ordered GaSe0.75S0.25 [P3m1, no. 156], Hg atom occupying a Ga lattice site (Hg_Ga) (site 2 of 8), dopant: Hg, 12.5% by optB88-vdW (remark: doubtful: a missing or small moment may come from starting with too little spin, or none) → M_tot per cell 0.000 μ_B, max. atomic spin moment ms 0.000 μ_B
Ga2BAsSb2 [Imm2, no. 44], (100) slab, 7.9 Å thick by LDA → ionisation energy 4.57 eV
NiCo2SiGe [P-6m2, no. 187] by PBEsol → near-Fermi-level density of states (DOS, window half-width ≈ 0.2 eV) 0.898 states/eV per atom
ZrTaS4 [P2/m] by PBE (remark: doubtful: it includes the strain energy of another functional's geometry) → formation enthalpy -1.26 eV per atom
stishovite (SiO2) [P42/mnm], (100) surface, 10.5 Å film by PBEsol+D3(BJ) (remark: doubtful: it includes the strain energy of another functional's geometry) → surface energy σ 1.75 J/m2; vs lab value: SiO2 (phase not stated): mean surface energy 0.287 J/m²
Al4GeO8 [C2/m] by MACE-MPA-0 (machine-learned potential) (remark: without LO-TO splitting) → highest phonon wavenumber at q = 0 (without LO–TO splitting) 835 cm^-1
HfSi3O8 [Immm, no. 71] by PBEsol → theoretical E_gap 3.53 eV
BaPbS2 [P21/c, no. 14] by r2SCAN → me* 0.29 m0
TaPt3 [Pmmn], (100) surface, 6.8 Å film by PBEsol → work function φ 5.19 eV
PbTiCl3I3 [P3, no. 143] by PET-OMat-S+D3(BJ) (machine-learned potential) → volume per atom 34.5 Å³/atom
ordered Na0.25Li0.75H [Pm-3m, no. 221], Hg atom occupying a Na lattice site (Hg_Na), on 1 of 8 sublattice sites by RPBE (remark: doubtful: a missing or small moment may come from starting with too little spin, or none) → M_tot per cell 0.000 μ_B, max. atomic spin moment ms 0.000 μ_B
cubic Laves phase Mg2La, neutral La vacancy (V_La), La-rich environment, 24 atoms per supercell by PBEsol → defect formation enthalpy ΔHf 1.95 eV